{"compound": "Ca2Ti3O8", "space_group": "C2/m", "method": "HSE06, on the structure from r²SCAN", "electronic contribution to the relative permittivity at the HSE06 level": 4.07}
{"compound": "Hg2Nb2O6Se", "space_group": "I-42d", "method": "HSE06, on the structure from r²SCAN", "electronic contribution to the relative permittivity at the HSE06 level": 5.97}
{"compound": "zinc cadmium thiocyanate (CdZn(SCN)4)", "space_group": "C2", "method": "HSE06, on the structure from r²SCAN", "electronic contribution to the relative permittivity at the HSE06 level": 2.25}
{"compound": "RbGaO2", "space_group": "Pbca", "method": "HSE06, on the structure from r²SCAN", "electronic contribution to the relative permittivity at the HSE06 level": 2.93}
{"compound": "ZnNi(CN)4", "space_group": "Cccm", "method": "HSE06, on the structure from r²SCAN", "electronic contribution to the relative permittivity at the HSE06 level": 2.58}
{"compound": "CuAu3S2", "space_group": "R-3m", "method": "HSE06, on the structure from r²SCAN+rVV10", "electronic contribution to the relative permittivity at the HSE06 level": 6.18}
{"compound": "LiScTe2", "space_group": "I41/amd", "method": "HSE06, on the structure from r²SCAN", "electronic contribution to the relative permittivity at the HSE06 level": 9.08}
{"compound": "magnesium antimonate (MgSb2O6)", "space_group": "P42/mnm", "method": "HSE06, on the structure from r²SCAN+rVV10", "electronic contribution to the relative permittivity at the HSE06 level": 3.67}
{"compound": "Ba3In2N4", "space_group": "C2/c", "method": "HSE06, on the structure from r²SCAN", "electronic contribution to the relative permittivity at the HSE06 level": 6.51}
{"compound": "zinc selenocyanate (Zn(SeCN)2)", "space_group": "P212121", "method": "HSE06, on the structure from r²SCAN", "electronic contribution to the relative permittivity at the HSE06 level": 2.97}
{"compound": "NaAgF4", "space_group": "C2/m", "method": "HSE06, on the structure from r²SCAN", "electronic contribution to the relative permittivity at the HSE06 level": 2.49}
{"compound": "K2Hf(BO3)2", "space_group": "P-3m1", "method": "HSE06, on the structure from r²SCAN", "electronic contribution to the relative permittivity at the HSE06 level": 2.69}
{"compound": "NaLiZn2Sb2", "space_group": "P-4m2", "method": "HSE06, on the structure from r²SCAN+rVV10", "electronic contribution to the relative permittivity at the HSE06 level": 13.55}
{"compound": "NaSc(SeO3)2", "space_group": "Pnma", "method": "HSE06, on the structure from r²SCAN", "electronic contribution to the relative permittivity at the HSE06 level": 3.10}
{"compound": "scandium oxyfluoride (ScOF)", "space_group": "Pca21", "method": "HSE06, on the structure from r²SCAN", "electronic contribution to the relative permittivity at the HSE06 level": 3.31}
{"compound": "sodium sulfate (Na2SO4)", "space_group": "P-3m1", "method": "HSE06, on the structure from r²SCAN+rVV10", "electronic contribution to the relative permittivity at the HSE06 level": 2.22}
{"compound": "scheelite-type BaWO4", "space_group": "I41/a", "method": "HSE06, on the structure from r²SCAN", "electronic contribution to the relative permittivity at the HSE06 level": 3.16}
{"compound": "SnRe2O9", "space_group": "C2/c", "method": "HSE06, on the structure from r²SCAN", "electronic contribution to the relative permittivity at the HSE06 level": 3.04}
{"compound": "Y2CO", "space_group": "R-3m", "method": "HSE06, on the structure from r²SCAN", "electronic contribution to the relative permittivity at the HSE06 level": 11.44}
{"compound": "η-aluminum fluoride", "method": "HSE06, on the structure from r²SCAN+rVV10", "electronic contribution to the relative permittivity at the HSE06 level": 1.68}
{"compound": "NaSb(CO3)2", "space_group": "R-3", "method": "HSE06, on the structure from r²SCAN", "electronic contribution to the relative permittivity at the HSE06 level": 3.42}
{"compound": "barium chlorite (Ba(ClO2)2)", "space_group": "C2", "method": "HSE06, on the structure from r²SCAN", "electronic contribution to the relative permittivity at the HSE06 level": 2.70}
{"compound": "LaBeO(BO3)", "space_group": "P3", "method": "HSE06, on the structure from r²SCAN", "electronic contribution to the relative permittivity at the HSE06 level": 3.52}
{"compound": "RbLiGeF6", "space_group": "F-43m", "method": "HSE06, on the structure from r²SCAN", "electronic contribution to the relative permittivity at the HSE06 level": 1.95}